Computed values

compound & symmetry & theory & refractive index at 589 nm (E ⊥ c) & refractive index nc at 589 nm \\
\hline
PbY2CdO6 & R3 & r²SCAN shifted to the HSE06 gap & 2.20 & 2.14 \\